First-principles data

Crystal  Space group  Functional  Phonon frequency ω of the mode with the highest Raman intensity [cm⁻¹]  Area % of the strongest Raman peak  Raman efficiency of the strongest peak [×10⁻⁹ per cm per sr]  Differential Raman cross section per unit volume summed over all lines [×10⁻⁹ per cm per sr]  ⟨ε$_{∞}$⟩  measured
tetragonal CdZn$_{4}$O$_{5}$  I$\bar{4}$m2, tetragonal  r2SCAN meta-GGA  538  85  4100  4800  5.18  -
LiB6C  Amm2  r2SCAN meta-GGA  1501  50  3000  6100  7.10  -
rhombohedral Mg$_{3}$In$_{2}$S$_{6}$  R3, rhombohedral  r2SCAN+rVV10 and r2SCAN  179  42  730  1700  4.50  -
trigonal LaMgCuP$_{2}$  P3m1, trigonal  r2SCAN meta-GGA  127  37  7500  20000  12.03  -
tetragonal Zr$_{2}$Ni$_{2}$AlSb  I$\bar{4}$2d, tetragonal  r2SCAN meta-GGA  180  32  5300  17000  20.18  -
Al$_2$BiTe$_4$  P4/nnc  r2SCAN+rVV10 and r2SCAN  94  38  6700  18000  9.23  -
orthorhombic CsSmGeS$_{4}$  P2$_{1}$2$_{1}$2$_{1}$, orthorhombic  r2SCAN+rVV10 and r2SCAN  378  28  530  1900  4.52  -
tetragonal LaSF  P4/nmm, tetragonal  r2SCAN meta-GGA  163  35  110  320  5.20  -
ullmannite-type IrSbSe  P213  r2SCAN meta-GGA  217  39  2900  7300  15.90  -
MgCdSe2  R3m  r2SCAN+rVV10 and r2SCAN  179  42  45  110  5.21  -
triclinic ZnGa$_{2}$Te$_{3}$S  P1, triclinic  r2SCAN+rVV10 and r2SCAN  106  40  7200  18000  8.31  -
ZnS  P63mc  r2SCAN meta-GGA  273  40  15  36  5.43  ZnS (zincblende, F-43m): electronic permittivity = 5.07